DFT results

When RhSi (rhodium silicide) (Pnma) is calculated with RPBE on rescaled r²SCAN geometries, the formation energy is -0.80 eV per atom. Measurements on RhSi (P213) find a formation enthalpy of -122.17 kJ/mol.
When an ordered monolayer of the alcohol C12H26O (R-OH → RO* + H*, R = dodecyl, H* on a surface anion) on bare monoclinic WO3(001) substrate (1.84 molecules per nm², 1 per cell) is calculated with rev-vdW-DF2 (remark: protons moved, so the layer isn't quite the equation's product), the number of gauche bonds in the tails is 0 per cell, the mean number of bonds to the surface is 1 per molecule and the bond length from the molecule's O to the surface's W is 2.31 Å.
We ran HSE06 on r²SCAN geometries on Mg substituting for Ga at the As core of the full 60° dislocation in GaAs (gallium arsenide) (F-43m) (Burgers vector 1/2⟨110⟩, line along ⟨110⟩, glide plane (111), core structure: glide set, with a 5/7 ring and a single period, one defect per 16.0 Å of line) (remark: not checked against measurements) and found that its most stable charge state (at the core, Fermi level at mid-gap) is -1 e and its most stable charge state (in the bulk, Fermi level at mid-gap) is -1 e.
We ran r²SCAN+rVV10 on the reaction [C4H7O2]* + Mo(CO)6 → [C4H7O2]Mo(CO)5* + CO at a full inhibitor layer of butanoic acid (bound by nPrCOOH + NH2* → C4H7O2* + NH3; 4.3 per nm²), less one molecule per cell, on amorphous Si3N4 with surface densities of 4.3 NH2 and 4.3 NH per nm² (1.16 nm² cell) (remark: not checked against measurements; its edge-sharing tetrahedra may be unusually reactive; one patch of a glass that a learned potential made; the slab has a lower form) and found that its transition-state energy (relative to the separated reactants) is 0.77 eV, its activation barrier (from the adsorbed state) is 1.42 eV, its reaction energy (from the separated reactants to the adsorbed products) is 0.36 eV and its reaction energy (from the separated reactants to the separated products) is 0.48 eV.
We ran r²SCAN+rVV10//rev-vdW-DF2 on the elementary step HCOOH* → COOH* + H* on F-covered Ir(111) with 11.6 preadsorbed F atoms per nm² (1.03 nm² cell) (remark: the same calculation in rev-vdW-DF2 missed its lab check on clean surfaces' barriers; any barrier to entering the layer is left out) and found that its energy of the transition state relative to the gas-phase reactant is -1.23 eV.
When Te replacing O in alpha-quartz silica (P3_221) (net spin 1 μB at charge +1 and 0 μB at charge 0) is calculated with HSE06 (remark: such values missed their lab check), the emission width at 0 K (electron capture at charge +1) is 0.59 eV and the emission width at 0 K (hole capture at charge 0) is 0.58 eV.
We ran PBEsol on (110) cleavage with Sb replacing Fe atoms at the fracture plane in Fe (iron) (Im-3m) (4.55 Sb per nm² or 1 per 4 primitive cells of the plane, neutral cell, cut between atomic planes 1.97 Å apart) and found that its rigid separation energy (at a rigid opening of 2.2 Å) is 4.195 J/m² and its rigid separation energy (rigidly separated, far apart) is 4.575 J/m².
When one Kr atom in amorphous sp²-BN is calculated with r²SCAN on r²SCAN+rVV10 geometries (remark: not checked against measurements; the glass is a bond-switching model), the solution energy at the lowest site (from the free gas, negative if bound, median over 5 cells) is 0.08 eV.
When TiSi2 (titanium disilicide) (Fddd) (C54 structure, axes b < a < c, in tension along [100], other stresses relaxed) is calculated with PBEsol, the true tensile stress (at 1% tensile strain) is 3.21 GPa, the true tensile stress (at 2.5% tensile strain) is 7.56 GPa, the true tensile stress (at 5% tensile strain) is 13.6 GPa, the true tensile stress (at 7.5% tensile strain) is 18.2 GPa, the true tensile stress (at 10% tensile strain) is 21.7 GPa and the true tensile stress (at 12.5% tensile strain) is 23.9 GPa.
We ran scalar-relativistic MP2 on a single gas-phase pair of neutral H and He atoms (lowest electronic state found, relative to the separate atoms) (remark: not checked against measurements) and found that its interaction energy (0.25 Å apart) is 39.09 eV, its interaction energy (0.3 Å apart) is 26.77 eV, its interaction energy (0.35 Å apart) is 19.24 eV, its interaction energy (0.4 Å apart) is 14.46 eV, its interaction energy (0.45 Å apart) is 11.32 eV and its interaction energy (0.5 Å apart) is 9.147 eV.
We ran rev-vdW-DF2 on atomic Cl adsorbed on Mo(110), with half a layer of O in threefold hollows (2×1) (coverage 0.89 per nm²) (remark: not checked against measurements) and found that its adsorption energy (negative if bound) is -3.83 eV and its adsorption energy (against half a free Cl2 molecule) is -2.41 eV.
We ran scalar-relativistic r²SCAN on a single gas-phase pair of neutral Ru and La atoms (lowest electronic state found, the interaction energy over the bare nuclei's repulsion) (remark: not checked against measurements) and found that its screening function (0.35 Å apart) is 0.0883, its screening function (0.4 Å apart) is 0.0698, its screening function (0.45 Å apart) is 0.0566, its screening function (0.5 Å apart) is 0.0464, its screening function (0.6 Å apart) is 0.0312 and its screening function (0.7 Å apart) is 0.0209.
When trivalent Ge center back-bonded to two Ge atoms and one O atom near the Ge(001)/Al2O3 interface (0.9 Å into the Ge from interface 1, the upper (001) face of Ge against Al2O3, total charge +1, reaction: Ge-H + H in a bond of the channel → bare Ge + H2) is calculated with HSE06 (remark: one path at one site in one model; the bonds that change differ from those named; not checked against measurements), the forward barrier is 0.92 eV.
When interstitial Zr in diamond cubic silicon (Fd-3m) (net spin 2 μB at charge +2 and 3 μB at charge +1) is calculated with r2SCAN (remark: the spin is unsure; such barriers missed their lab check, and real ones can be far lower), the Marcus capture barrier (electron capture at charge +2) is 1.72 eV, the classical capture barrier from the configuration-coordinate curves (hole capture at charge +1) is 0.01 eV and the Marcus capture barrier (hole capture at charge +1) is 0.01 eV.
When a Zn atom (bonded to 4 O; 2.97 Å from the defect) at an O vacancy (charge +2; the missing O was bonded to 2 Ga and 1 Zn; nearest metals Ga at 1.8 Å, Ga at 2.0 Å, Zn at 2.3 Å, Zn at 3.0 Å and Zn at 3.7 Å) in amorphous InGaZnO4 of low density (5.24 g/cm³) is calculated with r2SCAN (remark: such values missed their lab check; a learned potential made the glass; includes a lasting rearrangement of the glass), the quadrupole coupling C_Q of ⁶⁷Zn is 42.6 MHz and the field-gradient asymmetry η is 0.77.
We ran r²SCAN+rVV10 on layered hexagonal (held flat) GaN with Ca on 16.7% of the cation sites and Hf on 16.7% of the cation sites (stress-free, one quasi-random Ga32Ca8Hf8N48 cell) (remark: not checked against measurements) and found that its energy relative to the wurtzite phase is 238.1 meV per formula unit.